Relaxed structures from a DFT study of these cases:
- tetrakis(dimethylamido)hafnium adsorbed on a full inhibitor layer of phenol (bound by phenol → C6H5O* + H*; 1.7 per nm²) on amorphous Si3N4 with 4.3 NH2 and 4.3 NH per nm²
- the reaction N-H* + Hf(NMe2)4 → N-Hf(NMe2)3* + HNMe2 (Hf(NMe2)4 = tetrakis(dimethylamido)hafnium) at a full inhibitor layer of phenol (bound by phenol → C6H5O* + H*; 1.7 per nm²) on amorphous Si3N4 with 4.3 NH2 and 4.3 NH per nm²
- the reaction [C6H5O]* + Hf(NMe2)4 → NMe2* + [C6H5O]Hf(NMe2)3 (Hf(NMe2)4 = tetrakis(dimethylamido)hafnium) at a full inhibitor layer of phenol (bound by phenol → C6H5O* + H*; 1.7 per nm²) on amorphous Si3N4 with 4.3 NH2 and 4.3 NH per nm²
- tetrakis(dimethylamido)hafnium adsorbed on a full inhibitor layer of phenol (bound by phenol → C6H5O* + H*; 1.7 per nm²), less one molecule per cell, on amorphous Si3N4 with 4.3 NH2 and 4.3 NH per nm²
- the reaction N-H* + Hf(NMe2)4 → N-Hf(NMe2)3* + HNMe2 (Hf(NMe2)4 = tetrakis(dimethylamido)hafnium) at a full inhibitor layer of phenol (bound by phenol → C6H5O* + H*; 1.7 per nm²), less one molecule per cell, on amorphous Si3N4 with 4.3 NH2 and 4.3 NH per nm²
- the reaction [C6H5O]* + Hf(NMe2)4 → NMe2* + [C6H5O]Hf(NMe2)3 (Hf(NMe2)4 = tetrakis(dimethylamido)hafnium) at a full inhibitor layer of phenol (bound by phenol → C6H5O* + H*; 1.7 per nm²), less one molecule per cell, on amorphous Si3N4 with 4.3 NH2 and 4.3 NH per nm²

They can include metastable forms and reference structures, such as a clean host or a free molecule. Learned potentials proposed many of the starting structures, and made any amorphous part.

A slab (C14H58HfN50OSi31), relaxed in r2SCAN+rVV10 with the first 39 atoms held:
155
Lattice="10.7284 0 0 0.5929 10.8538 0 0 0 30" pbc="T T F"
H 2.188 4.547 6
H 5.754 2.33 6.18
H 10.494 4.261 6.169
H 3.997 7.335 6.398
H 6.981 8.052 6.417
H 3.483 2.948 6.589
H 6.258 10.457 6.727
H 5.228 4.859 6.786
Si 1.007 4.577 6.898
H 1.956 8.568 7.009
H 10.335 1.802 7.178
N 3.734 6.919 7.282
Si 5.192 1.868 7.478
N 3.711 2.662 7.536
N 8.811 6.255 7.483
H 2.967 10.382 7.474
N 5.474 0.144 7.553
H 8.732 0.884 7.606
H 11.187 8.916 7.608
N 0.959 6.191 7.706
Si 7.428 7.49 7.714
N 8.138 0.096 7.828
Si 4.791 5.75 7.882
Si 2.231 7.385 7.867
N 10.335 8.554 8.019
N 1.193 3.546 8.275
Si 10.277 6.88 8.401
N 3.258 10.443 8.433
Si 10.619 2.415 8.501
N 6.178 6.616 8.522
Si 6.697 0.455 8.707
N 6.376 2.136 8.839
Si 2.889 3.427 8.774
Si 9.291 9.658 8.783
Si 8.696 4.95 8.914
N 7.897 8.588 8.904
N 9.094 3.269 8.985
N 3.942 4.813 9.137
N 2.371 7.853 9.543
Si 2.238 0.789 9.618
N 0.518 1.133 9.571
Si 3.468 9.254 9.634
Si 7.533 3.028 9.782
N 9.791 5.966 9.776
N 7.264 4.731 9.877
N 3.081 2.24 10.001
Si 6.63 8.901 10.039
N 4.961 8.632 10.052
Si 6.425 6.19 10.213
N 7.05 10.532 10.344
N 9.606 10.543 10.332
Si 3.95 5.04 10.848
N 3.345 10.535 10.82
Si 10.507 0.254 10.914
Si 1.965 7.039 11.11
N 7.035 7.576 11.086
N 8.123 2.487 11.298
N 2.343 5.327 11.349
N 5.021 6.247 11.255
Si 10.04 5.729 11.427
Si 8.344 10.383 11.506
Si 3.662 2.399 11.637
N 4.687 3.709 11.583
Si 4.683 7.896 11.643
N 0.913 9.649 11.612
N 10.593 4.113 11.718
N 11.097 7.039 11.732
H 7.414 2.236 11.969
Si 9.584 2.797 12.206
N 3.002 7.963 12.174
N 10.541 1.336 12.309
N 8.901 8.89 12.35
Si 4.223 10.594 12.301
N 4.556 1.144 12.38
H 5.22 3.893 12.426
Si 1.457 4.246 12.447
Si 10.566 8.55 12.39
N 8.739 6.024 12.507
N 2.245 2.687 12.594
Si 7.89 7.504 12.551
N 5.22 9.216 12.651
N 7.274 0.398 12.935
Si 2.045 9.302 12.87
H 8.504 5.275 13.148
Si 1.305 1.389 13.262
N 2.843 10.744 13.381
Si 5.837 1.155 13.508
H 5.278 9.022 13.643
H 7.836 0.047 13.706
N 9.044 3.224 13.811
N 0.757 8.75 13.873
H 7.063 3.186 14.003
N 1.198 4.804 14.04
H 0.863 5.769 13.996
N 7.027 7.468 14.048
N 6.167 2.717 14.089
H 9.737 3.793 14.292
H 3.93 4.636 14.309
H 8.779 2.472 14.435
H 0.817 8.07 14.615
H 7.027 8.318 14.599
H 7.291 6.708 14.662
O 5.216 0.283 14.787
H 5.603 3.092 14.835
H 4.94 6.033 14.752
N 0.967 1.896 14.911
C 4.272 5.255 15.14
H 9.893 6.624 15.057
H 10.725 1.797 15.183
H 2.663 6.469 15.206
H 1.493 1.307 15.551
H 3.584 2.43 15.562
H 7.738 0.637 15.684
N 3.111 5.813 15.84
C 6.401 10.541 15.847
H 4.827 4.642 15.851
Hf 1.199 4.241 16.085
C 10.017 6.845 16.122
H 10.233 7.922 16.224
C 7.731 10.761 16.216
H 4.583 9.522 16.313
H 9.028 6.708 16.598
C 5.619 9.661 16.601
C 3.593 2.36 16.655
H 8.179 3.077 16.678
H 8.796 4.732 16.67
N 11.034 6.017 16.722
H 4.385 7.191 16.831
H 3.452 1.294 16.91
H 9.709 1.214 17.022
H 4.612 2.615 16.998
N 10.268 3.272 17.012
C 3.537 6.533 17.041
C 8.916 3.76 17.145
N 2.571 3.192 17.238
C 8.273 10.077 17.297
H 2.706 7.121 17.427
H 0.62 1.564 17.608
C 10.326 1.945 17.581
H 9.309 10.248 17.564
C 6.169 9.002 17.692
H 3.84 5.806 17.799
C 7.502 9.192 18.037
H 8.605 3.855 18.2
C 11.049 6.224 18.154
H 5.551 8.336 18.281
H 0.515 7.279 18.413
H 9.938 1.929 18.614
H 1.105 5.631 18.636
H 10.091 5.945 18.625
C 2.554 3.068 18.677
H 7.931 8.665 18.88
H 2.508 2.012 18.994
H 3.453 3.497 19.148
H 1.679 3.568 19.099

A slab (C12H51HfN49OSi31), relaxed in r2SCAN+rVV10 with the first 39 atoms held:
145
Lattice="10.7284 0 0 0.5929 10.8538 0 0 0 30" pbc="T T F"
H 2.188 4.547 6
H 5.754 2.33 6.18
H 10.494 4.261 6.169
H 3.997 7.335 6.398
H 6.981 8.052 6.417
H 3.483 2.948 6.589
H 6.258 10.457 6.727
H 5.228 4.859 6.786
Si 1.007 4.577 6.898
H 1.956 8.568 7.009
H 10.335 1.802 7.178
N 3.734 6.919 7.282
Si 5.192 1.868 7.478
N 3.711 2.662 7.536
N 8.811 6.255 7.483
H 2.967 10.382 7.474
N 5.474 0.144 7.553
H 8.732 0.884 7.606
H 11.187 8.916 7.608
N 0.959 6.191 7.706
Si 7.428 7.49 7.714
N 8.138 0.096 7.828
Si 4.791 5.75 7.882
Si 2.231 7.385 7.867
N 10.335 8.554 8.019
N 1.193 3.546 8.275
Si 10.277 6.88 8.401
N 3.258 10.443 8.433
Si 10.619 2.415 8.501
N 6.178 6.616 8.522
Si 6.697 0.455 8.707
N 6.376 2.136 8.839
Si 2.889 3.427 8.774
Si 9.291 9.658 8.783
Si 8.696 4.95 8.914
N 7.897 8.588 8.904
N 9.094 3.269 8.985
N 3.942 4.813 9.137
N 2.371 7.853 9.543
Si 2.234 0.787 9.62
N 0.515 1.131 9.571
Si 3.469 9.256 9.634
Si 7.532 3.03 9.782
N 9.804 5.944 9.78
N 7.257 4.73 9.866
N 3.075 2.238 10.001
N 4.957 8.623 10.041
Si 6.627 8.903 10.044
Si 6.425 6.192 10.213
N 7.045 10.537 10.344
N 9.597 10.552 10.337
Si 3.944 5.054 10.837
N 3.336 10.534 10.825
Si 10.5 0.255 10.918
Si 1.945 7.05 11.092
N 7.051 7.571 11.075
N 8.089 2.531 11.333
N 2.322 5.336 11.277
N 5.022 6.254 11.263
Si 10.038 5.734 11.442
Si 8.334 10.414 11.518
Si 3.645 2.399 11.64
N 4.654 3.721 11.591
Si 4.657 7.903 11.638
N 0.895 9.658 11.64
N 11.082 7.056 11.722
N 10.599 4.142 11.844
H 7.339 2.595 12.013
Si 9.565 2.806 12.241
N 2.98 7.963 12.169
N 10.522 1.346 12.296
Si 4.199 10.597 12.318
N 4.531 1.151 12.399
H 5.187 3.907 12.433
Si 1.515 4.275 12.434
Si 10.545 8.554 12.405
N 8.88 8.91 12.38
N 8.706 6.016 12.486
Si 7.885 7.509 12.548
N 2.224 2.678 12.593
N 5.196 9.225 12.625
Si 2.024 9.292 12.896
N 7.274 0.412 12.96
Si 1.271 1.393 13.256
H 8.649 5.398 13.285
N 2.81 10.75 13.394
Si 5.831 1.177 13.499
H 5.479 9.038 13.578
H 8.316 10.775 13.728
N 8.972 3.1 13.854
H 1.541 5.987 13.926
N 0.733 8.721 13.896
N 6.106 2.771 14.037
N 1.571 4.971 13.988
N 7.026 7.521 14.037
H 7.031 3.19 14.099
H 8.673 2.245 14.308
H 6.712 6.652 14.444
H 9.593 3.588 14.496
H 5.426 3.213 14.638
H 0.801 8.008 14.611
O 5.254 0.269 14.781
H 7.299 8.168 14.762
N 0.86 1.931 14.899
H 10.623 1.719 15.13
H 3.488 2.058 15.405
H 3.489 6.291 15.545
H 1.427 1.413 15.566
H 7.72 0.791 15.702
H 9.548 6.099 15.656
H 8.225 4.923 15.778
C 6.493 10.499 15.79
Hf 1.315 4.354 15.936
H 2.797 7.875 15.913
H 4.794 9.255 16.159
C 7.799 10.816 16.174
C 9.116 5.32 16.292
C 2.967 6.862 16.319
C 3.582 2.19 16.485
C 5.811 9.479 16.459
N 10.084 4.278 16.568
H 4.635 2.447 16.691
N 1.725 6.219 16.7
H 8.668 2.737 16.92
H 3.419 1.202 16.952
N 2.673 3.196 16.972
H 8.761 5.805 17.215
H 3.65 6.971 17.177
C 8.426 10.088 17.18
C 9.523 3.241 17.405
H 0.766 7.986 17.367
C 6.445 8.764 17.466
H 9.444 10.336 17.457
H 10.274 2.48 17.637
C 1.045 6.98 17.722
C 7.759 9.054 17.823
H 10.862 6.47 18.038
H 5.907 7.971 17.972
C 2.89 3.465 18.38
H 9.148 3.639 18.36
H 3.911 3.828 18.579
H 1.678 7.122 18.613
H 8.254 8.486 18.601
H 2.195 4.229 18.742
H 2.743 2.562 18.992

A slab (C6H34N46OSi31), relaxed in r2SCAN+rVV10 with the first 39 atoms held:
118
Lattice="10.7284 0 0 0.5929 10.8538 0 0 0 27.5" pbc="T T F"
H 2.188 4.547 6
H 5.754 2.33 6.18
H 10.494 4.261 6.169
H 3.997 7.335 6.398
H 6.981 8.052 6.417
H 3.483 2.948 6.589
H 6.258 10.457 6.727
H 5.228 4.859 6.786
Si 1.007 4.577 6.898
H 1.956 8.568 7.009
H 10.335 1.802 7.178
N 3.734 6.919 7.282
Si 5.192 1.868 7.478
N 3.711 2.662 7.536
N 8.811 6.255 7.483
H 2.967 10.382 7.474
N 5.474 0.144 7.553
H 8.732 0.884 7.605
H 11.187 8.916 7.608
N 0.959 6.191 7.706
Si 7.428 7.49 7.714
N 8.138 0.096 7.828
Si 4.791 5.75 7.882
Si 2.231 7.385 7.867
N 10.335 8.554 8.019
N 1.193 3.546 8.275
Si 10.277 6.88 8.401
N 3.258 10.443 8.433
Si 10.619 2.415 8.501
N 6.178 6.616 8.522
Si 6.697 0.455 8.707
N 6.376 2.136 8.839
Si 2.889 3.427 8.774
Si 9.291 9.658 8.783
Si 8.696 4.95 8.914
N 7.897 8.588 8.904
N 9.094 3.269 8.985
N 3.942 4.813 9.137
N 2.371 7.853 9.543
Si 2.236 0.79 9.616
N 0.518 1.129 9.554
Si 3.46 9.259 9.639
Si 7.533 3.031 9.796
N 9.793 5.96 9.781
N 7.265 4.741 9.886
N 3.064 2.246 10.012
N 4.954 8.625 10.003
Si 6.61 8.923 10.01
Si 6.402 6.195 10.212
N 7.046 10.54 10.338
N 9.604 10.57 10.319
Si 3.943 5.031 10.84
N 3.338 10.544 10.824
Si 10.514 0.255 10.905
Si 1.985 7.053 11.102
N 6.935 7.625 11.128
N 5.005 6.238 11.241
N 2.334 5.328 11.307
N 8.086 2.544 11.36
Si 10.052 5.748 11.437
Si 8.351 10.402 11.495
N 4.648 3.701 11.597
Si 4.736 7.907 11.63
N 0.907 9.647 11.609
Si 3.629 2.389 11.66
N 0.387 7.044 11.722
N 10.59 4.148 11.809
H 7.337 2.635 12.041
Si 9.58 2.792 12.249
N 3.03 7.99 12.152
N 10.531 1.342 12.271
N 8.9 8.876 12.293
Si 4.173 10.592 12.337
N 4.521 1.141 12.428
H 5.244 3.875 12.399
Si 1.483 4.255 12.419
Si 10.561 8.547 12.372
N 8.766 6.067 12.532
Si 7.872 7.515 12.55
N 2.21 2.685 12.628
N 5.15 9.215 12.711
N 7.215 0.32 12.949
Si 2.03 9.281 12.881
H 6.108 9.506 12.862
H 8.354 5.286 13.027
Si 1.248 1.365 13.308
N 2.795 10.732 13.392
Si 5.846 1.202 13.511
H 8.295 10.757 13.737
N 6.227 2.814 13.916
N 9.096 3.126 13.895
N 0.728 8.724 13.865
N 1.375 4.881 14.039
N 6.964 7.405 13.994
H 7.21 3.051 14.091
H 1.025 5.832 14.083
H 9.665 3.864 14.297
H 6.229 8.046 14.252
H 9.22 2.317 14.498
H 5.617 3.312 14.549
H 2.244 4.847 14.56
H 0.784 8.058 14.62
H 7.444 7.048 14.806
O 5.473 0.321 14.877
N 0.781 1.675 14.93
H 3.642 2.265 15.072
H 0.766 2.645 15.217
H 1.292 1.126 15.606
C 4.852 0.747 16.006
C 3.93 1.793 16.007
C 5.154 0.09 17.198
C 3.34 2.191 17.201
H 2.623 3.004 17.193
H 6.459 10.128 17.175
C 4.55 0.489 18.381
C 3.645 1.546 18.393
H 3.179 1.858 19.319
H 5.384 10.826 19.302

A slab (C14H58HfN50OSi31), relaxed in r2SCAN+rVV10 with the first 39 atoms held:
155
Lattice="10.7284 0 0 0.5929 10.8538 0 0 0 30" pbc="T T F"
H 2.188 4.547 6
H 5.754 2.33 6.18
H 10.494 4.261 6.169
H 3.997 7.335 6.398
H 6.981 8.052 6.417
H 3.483 2.948 6.589
H 6.258 10.457 6.727
H 5.228 4.859 6.786
Si 1.007 4.577 6.898
H 1.956 8.568 7.009
H 10.335 1.802 7.178
N 3.734 6.919 7.282
Si 5.192 1.868 7.478
N 3.711 2.662 7.536
N 8.811 6.255 7.483
H 2.967 10.382 7.474
N 5.474 0.144 7.553
H 8.732 0.884 7.606
H 11.187 8.916 7.608
N 0.959 6.191 7.706
Si 7.428 7.49 7.714
N 8.138 0.096 7.828
Si 4.791 5.75 7.882
Si 2.231 7.385 7.867
N 10.335 8.554 8.019
N 1.193 3.546 8.275
Si 10.277 6.88 8.401
N 3.258 10.443 8.433
Si 10.619 2.415 8.501
N 6.178 6.616 8.522
Si 6.697 0.455 8.707
N 6.376 2.136 8.839
Si 2.889 3.427 8.774
Si 9.291 9.658 8.783
Si 8.696 4.95 8.914
N 7.897 8.588 8.904
N 9.094 3.269 8.985
N 3.942 4.813 9.137
N 2.371 7.853 9.543
Si 2.227 0.788 9.622
N 0.504 1.127 9.569
Si 3.459 9.261 9.642
Si 7.545 3.019 9.783
N 9.786 5.967 9.772
N 7.26 4.729 9.89
N 3.068 2.242 10.009
N 4.952 8.628 10.008
Si 6.609 8.911 10.007
Si 6.409 6.198 10.204
N 7.037 10.531 10.348
N 9.59 10.535 10.343
Si 3.926 5.051 10.849
N 3.334 10.544 10.83
Si 10.494 0.254 10.926
Si 1.974 7.058 11.103
N 6.971 7.609 11.1
N 5.005 6.251 11.216
N 8.109 2.487 11.313
N 2.321 5.331 11.308
Si 10.054 5.741 11.419
Si 8.329 10.348 11.516
Si 4.718 7.906 11.63
N 0.889 9.648 11.633
Si 3.614 2.394 11.669
N 4.566 3.76 11.733
N 10.589 4.128 11.728
N 11.105 7.048 11.712
H 5.572 3.707 11.767
H 7.497 1.952 11.916
Si 9.58 2.803 12.226
N 3.022 7.993 12.151
N 10.511 1.335 12.304
Si 4.178 10.601 12.343
N 4.535 1.157 12.414
Si 1.456 4.249 12.403
Si 10.545 8.536 12.398
N 8.869 8.856 12.356
N 8.77 6.025 12.504
N 2.187 2.683 12.601
Si 7.857 7.451 12.551
N 5.148 9.209 12.714
Si 2.022 9.279 12.893
H 6.111 9.476 12.875
N 7.19 0.35 12.959
H 8.488 5.257 13.105
Si 1.25 1.375 13.319
N 2.795 10.731 13.4
Si 5.788 1.163 13.605
H 7.851 0.127 13.701
H 7.061 3.169 13.707
N 9.077 3.286 13.814
H 5.457 3.476 13.923
N 6.915 7.245 13.941
N 0.727 8.702 13.881
N 1.238 4.836 14.008
N 6.2 2.807 14.135
H 0.819 5.755 14.092
H 9.789 3.894 14.213
H 6.121 7.799 14.205
H 8.884 2.586 14.526
H 2.041 4.807 14.626
H 7.139 6.525 14.623
H 0.81 7.999 14.601
N 0.842 1.742 14.937
N 5.245 0.391 15.03
H 7.024 9.513 15.089
H 0.845 2.715 15.216
H 4.385 6.945 15.179
H 3.847 1.963 15.277
H 7.603 0.474 15.565
H 1.261 1.159 15.645
H 5.342 9.282 15.601
C 6.193 9.978 15.617
H 9.362 0.747 15.722
C 4.228 1.083 15.804
O 4.848 4.468 15.781
C 3.65 6.507 15.844
H 9.34 6.508 15.766
H 3.375 0.417 15.981
H 9.597 4.778 16.053
H 2.515 8.307 16.069
C 8.385 0.849 16.217
C 3.797 5.157 16.204
C 2.586 7.254 16.327
Hf 6.625 3.668 16.435
C 9.075 5.662 16.422
N 7.639 5.467 16.465
N 8.093 2.211 16.598
H 7.341 7.555 16.603
H 6.495 10.108 16.666
H 4.614 1.412 16.781
C 2.811 4.569 17.013
H 5.932 6.583 17.03
H 8.401 0.185 17.098
C 7.02 6.627 17.096
C 1.618 6.669 17.139
H 10.062 2.669 17.262
H 2.926 3.527 17.291
H 9.484 5.891 17.417
C 1.737 5.32 17.468
H 0.791 7.255 17.519
C 9.029 2.623 17.639
H 8.778 3.609 18.043
H 0.989 4.851 18.098
H 7.299 6.708 18.157
N 5.957 3.349 18.342
H 6.642 1.371 18.53
H 9.015 1.919 18.485
H 5.105 5.268 18.587
C 6.123 2.133 19.112
C 5.286 4.35 19.148
H 5.149 1.721 19.42
H 4.309 3.996 19.508
H 6.697 2.313 20.034
H 5.883 4.609 20.036

A slab (C2H35N47Si31), relaxed in r2SCAN+rVV10 with the first 39 atoms held:
115
Lattice="10.7284 0 0 0.5929 10.8538 0 0 0 30" pbc="T T F"
H 2.188 4.547 6
H 5.754 2.33 6.18
H 10.494 4.261 6.169
H 3.997 7.335 6.398
H 6.981 8.052 6.417
H 3.483 2.948 6.589
H 6.258 10.457 6.727
H 5.228 4.859 6.786
Si 1.007 4.577 6.898
H 1.956 8.568 7.009
H 10.335 1.802 7.178
N 3.734 6.919 7.282
Si 5.192 1.868 7.478
N 3.711 2.662 7.536
N 8.811 6.255 7.483
H 2.967 10.382 7.474
N 5.474 0.144 7.553
H 8.732 0.884 7.606
H 11.187 8.916 7.608
N 0.959 6.191 7.706
Si 7.428 7.49 7.714
N 8.138 0.096 7.828
Si 4.791 5.75 7.882
Si 2.231 7.385 7.867
N 10.335 8.554 8.019
N 1.193 3.546 8.275
Si 10.277 6.88 8.401
N 3.258 10.443 8.433
Si 10.619 2.415 8.501
N 6.178 6.616 8.522
Si 6.697 0.455 8.707
N 6.376 2.136 8.839
Si 2.889 3.427 8.774
Si 9.291 9.658 8.783
Si 8.696 4.95 8.914
N 7.897 8.588 8.904
N 9.094 3.269 8.985
N 3.942 4.813 9.137
N 2.371 7.853 9.543
Si 2.233 0.787 9.62
N 0.514 1.127 9.559
Si 3.461 9.26 9.64
Si 7.535 3.031 9.796
N 9.796 5.957 9.778
N 7.265 4.741 9.885
N 3.062 2.243 10.007
N 4.954 8.625 10.006
Si 6.612 8.919 10.012
Si 6.403 6.193 10.209
N 7.042 10.537 10.344
N 9.599 10.562 10.328
Si 3.946 5.031 10.84
N 3.337 10.541 10.83
Si 10.508 0.255 10.911
Si 1.981 7.051 11.1
N 6.954 7.614 11.114
N 5.006 6.241 11.241
N 2.335 5.327 11.303
N 8.095 2.547 11.355
Si 10.058 5.742 11.433
Si 8.343 10.402 11.506
N 4.649 3.7 11.586
Si 4.723 7.904 11.628
N 0.9 9.648 11.617
Si 3.639 2.384 11.652
N 11.112 7.046 11.72
N 10.597 4.142 11.802
H 7.344 2.602 12.039
N 3.024 7.986 12.152
N 10.531 1.338 12.284
Si 9.583 2.792 12.252
N 8.892 8.873 12.321
Si 4.183 10.593 12.347
N 4.53 1.14 12.421
H 5.282 3.844 12.37
Si 1.489 4.25 12.413
Si 10.556 8.544 12.378
N 8.779 6.055 12.535
Si 7.872 7.495 12.542
N 2.217 2.682 12.619
N 5.148 9.201 12.718
Si 2.029 9.281 12.88
H 6.106 9.49 12.876
N 7.228 0.349 12.955
H 8.32 5.267 12.976
Si 1.26 1.369 13.306
N 2.796 10.728 13.398
Si 5.839 1.2 13.546
H 7.832 0.049 13.716
N 6.207 2.86 13.846
N 9.099 3.123 13.899
N 0.731 8.717 13.872
N 1.379 4.879 14.033
N 6.928 7.327 13.959
H 7.185 3.072 14.078
H 0.978 5.809 14.076
H 6.155 7.927 14.198
H 9.623 3.902 14.284
H 9.292 2.333 14.508
H 5.587 3.358 14.473
H 2.263 4.903 14.529
H 0.806 8.02 14.598
H 7.384 6.959 14.78
N 0.814 1.711 14.932
N 5.346 0.4 14.987
H 7.417 9.766 15.124
H 3.75 1.756 15.169
H 0.858 2.683 15.215
H 1.26 1.12 15.618
C 6.658 10.254 15.737
C 4.305 1.032 15.772
H 3.577 0.288 16.118
H 5.97 9.47 16.086
H 7.151 10.674 16.628
H 4.712 1.551 16.654

A molecule (C12H23HfN3O), relaxed in r2SCAN+rVV10:
40
C12H23HfN3O
O -0.565 -0.313 -1.167
C -1.747 -0.03 -1.729
C -2.686 0.763 -1.061
C -3.907 1.047 -1.656
C -4.211 0.551 -2.919
C -3.276 -0.237 -3.583
C -2.052 -0.529 -2.998
H -2.439 1.148 -0.076
H -4.627 1.663 -1.129
H -5.164 0.775 -3.38
H -3.502 -0.629 -4.567
H -1.317 -1.141 -3.507
Hf 0.714 -0.178 0.331
C 2.964 -1.058 -1.362
N 2.612 -0.071 -0.358
C 3.677 0.874 -0.116
H 3.212 -0.594 -2.327
H 3.827 -1.664 -1.051
H 2.131 -1.749 -1.54
H 3.372 1.606 0.633
H 3.956 1.417 -1.032
H 4.584 0.373 0.252
C 0.337 2.699 0.695
N 0.344 1.458 1.45
C 0.028 1.656 2.845
H -0.64 3.202 0.738
H 0.557 2.513 -0.365
H 1.094 3.405 1.064
H -0.962 2.116 2.977
H 0.034 0.701 3.372
H 0.759 2.316 3.333
C 1.495 -2.749 2.049
N 0.551 -1.777 1.55
C -0.816 -2.074 1.939
H 2.505 -2.496 1.724
H 1.491 -2.784 3.148
H 1.262 -3.762 1.691
H -1.51 -1.326 1.532
H -1.147 -3.054 1.569
H -0.938 -2.068 3.031
